Computed values

## γ-CuBr
r2SCAN+D4 results
heat of formation: -0.3 eV per atom
lab value: formation enthalpy -0.5405 eV/atom (298 K)

## Fe$_{2}$MnGa (No. 225)
LAK results
heat of formation: 0.0 eV per atom